{"compound": "L21 ErAu2In", "method": "PBEsol", "ρ_calc [g cm⁻³]": 14.03, "formation energy with respect to competing phases [meV atom⁻¹]": -23, "N(EF) [per eV per atom]": 0.39}
{"compound": "Ca2TiWO6", "space_group": "P2_1/c", "method": "r²SCAN+U", "compression modulus [GPa]": 187}
{"compound": "Ag2MgSnS4", "space_group": "P-42m", "method": "a learned potential, harmonic, on a structure that the potential relaxed and DFT didn't", "MLIP-predicted lowest ω_opt(Γ) (< 0 if imaginary) [1/cm]": 28, "MLIP highest zone-center phonon frequency without the non-analytical correction [1/cm]": 358, "lowest cell-doubling zone-boundary phonon frequency (MLIP, imaginary modes shown as negative) [1/cm]": 27, "largest imaginary phonon frequency from a machine-learning potential (given as negative, 0 if none) [1/cm]": 0, "highest phonon wavenumber calculated with a machine-learning force field [1/cm]": 392, "average phonon frequency from a machine-learning interatomic potential [1/cm]": 195}
{"compound": "Sc2ZnN", "space_group": "P6_3/mmc", "method": "r2SCAN", "ωp,mid/ωp,max (principal values)": 1, "α_sol (flat surface) [%]": 47, "daylight transmittance at a film thickness of 10 nm [%]": 51, "plasmonic quality factor −ε1/ε2 at 633 nm": 0.19, "reflectance (633 nm) [%]": 44, "reflectance difference between polarizations at 633 nm [points]": 5}
{"compound": "Sb4Cl13F7", "space_group": "P1", "method": "r²SCAN+D4", "ρ_calc [g cm⁻³]": 2.90, "formation energy with respect to competing phases [meV atom⁻¹]": 7}
{"compound": "ZnBe2S3", "space_group": "Cc", "method": "r2SCAN", "formation enthalpy [eV per atom]": -1.12}
{"compound": "Cu2InSe3", "space_group": "Cc", "method": "r²SCANh", "net magnetic moment μ [μB/atom]": 0.00}
{"compound": "CaY2Te3", "space_group": "P-3m1", "method": "r²SCAN+rVV10", "computed bandgap [eV]": 0.00}